Simulation summary

Formula & Space group & Case & Functional & Result \\
\hline
Na2SeO3 & P321 & neutral Se vacancy, cell size N_atoms = 36 & vdW-DF-C09 & net spin moment of the cell 2 μB; largest spin moment on one atom 0.645 μB \\
Na2Te & Fm-3m & (110) surface, 10.4 Å film & DFT-PBE & electron affinity 2.59 eV \\